Calculated properties

formula & symmetry & case & theory & electron affinity [eV] \\
\hline
K₂Na₂IrO₄ (102̄) surface & P2₁/c & K-terminated, with Na beneath, from the bulk band edges & hybrid DFT (HSE06) & 0.3 \\